DFT results

PBEsol on HSE06 geometries gives Au on Mg's site in MgO [Fm-3m] (charge +2, spin 1/2, about D4h symmetry) a net spin on all the Au atoms of 0.36 electrons, a net spin on all the Mg atoms of 0.02 electrons and a net spin on all the O atoms of 0.62 electrons.